Calculated properties

Task: estimate the r2SCAN meta-GGA result for Ca₂CuAs₂ (C2/m).
Answer: mean Bader basin volume (Ca) 14.4 Å³, mean Bader basin volume (Cu) 18.0 Å³ and mean Bader basin volume (As) 31.8 Å³

Task: estimate the r2SCAN+rVV10 result for La₄BiSb₂Se (P2/m).
Answer: interband ε2 (3 eV) 9.7 and interband ε2 (5 eV) 8.8